Q: What does HSE06 give for the copper antimonide Cu2Sb (space group #225)?
A: The mean density of states in a window of roughly ±0.2 eV centred on EF is 0.299 states/eV per atom and the average Fermi velocity is 11.41 10⁵ m/s.